Calculated properties

In3AlN4 [Pm, monoclinic], under uniaxial strain of +2% in the [100] direction, other dimensions fixed by mBJ => calculated minimum direct band gap 1.243 eV
Mg5ZnO6 [P4/mmm, tetragonal] by GGA-PBEsol => bulk modulus B_0 165 GPa